Computed values

Within PET-MAD-S 1.6 (machine-learned potential), substitutional cadmium on the magnesium site (CdMg) (next to 4 Mg and 12 Zn) in Mg3TiZn8 [P3m1] (on 1 of 9 sublattice sites) is found to have a substitution energy E_sub of 0.31 eV.